DFT results

Within r²SCAN, face-centered cubic cobalt metal (331) is found to have a surface energy of 2.72 J/m². When Co (Fm-3m) is measured, the mean surface energy is 1.95 J/m² (solid-vapour, near melting point). Within r²SCAN, hexagonal Fe$_{6}$TiGe$_{6}$ (0001) [No. 191] is found to have a surface energy of 1.28 J/m². Within r²SCAN, hexagonal GaAuZr (0001) [No. 187] is found to have a surface energy of 1.67 J/m². Within r²SCAN, the (151) surface of Cu5Au [Cmmm] is found to have a surface energy of 1.52 J/m². Within r²SCAN, tetragonal Al$_{2}$Au$_{2}$Sr (105) [No. 139] is found to have a surface energy of 1.01 J/m². The (100) surface of CaCuGe2 [Cmcm] was studied in r²SCAN, where its surface energy equals 0.93 J/m². Within r²SCAN, hexagonal GaRhZr (30-32) [No. 189] is found to have a surface energy of 1.75 J/m². Within PBEsol, hexagonal V$_{2}$Ti$_{3}$Ge$_{3}$ (10-12) [No. 193] is found to have a surface energy of 2.32 J/m². The (001) surface of EuRuSi2 [P21/m] was studied in r²SCAN, where its surface energy equals 1.41 J/m². Within r²SCAN, cubic AlFe$_{10}$B$_{3}$ (100) [No. 225] is found to have a surface energy of 2.54 J/m². Within r²SCAN, orthorhombic Zn$_{5}$Y$_{2}$Si (010) [No. 63] is found to have a surface energy of 1.33 J/m². orthorhombic Ga$_{3}$Zr$_{2}$ (311) [No. 43] was studied in r²SCAN, where its surface energy equals 1.79 J/m². Within r²SCAN+rVV10, chalcopyrite SnBeAs$_{2}$ (112) is found to have a surface energy of 1.02 J/m². tetragonal AlCo$_{6}$Ge (112) [No. 123] was studied in r²SCAN, where its surface energy equals 1.96 J/m². monoclinic In$_{3}$AsP$_{2}$ (010) [No. 9] was studied in r²SCAN+rVV10, where its surface energy equals 0.76 J/m². Within r²SCAN+rVV10, the (102) surface of BiCuOTe [P4/nmm] is found to have a surface energy of 0.52 J/m².